Task: estimate the rev-vdW-DF2 result for atomic H adsorbed on Ru(10-15) precovered with 1.2 chd per nm² (1.69 nm² cell, chd: 1,3-cyclohexadiene).
Answer: total net Bader charge summed over the adsorbate atoms -0.28 e, adsorbate-induced work function change 0.02 eV and highest-frequency harmonic mode of the adsorbate 1108 cm^-1

Q: What does rev-vdW-DF2 give for atomic H adsorbed on Ir(111) precovered with 4.8 I per nm² (1.03 nm² cell)?
A: The total net Bader charge summed over the adsorbate atoms is -0.10 e, the adsorbate-induced work function change is 0.01 eV and the highest-frequency harmonic mode of the adsorbate is 2094 cm^-1.

Task: estimate the rev-vdW-DF2 result for SiHI2 adsorbed at 4.0 N(CH3)2 nm⁻² precoverage on the Si-terminated tetragonal WSi2(112) surface (1.24 nm² cell).
Answer: total net Bader charge summed over the adsorbate atoms -0.24 e, adsorbate-induced work function change 0.57 eV and highest-frequency harmonic mode of the adsorbate 2135 cm^-1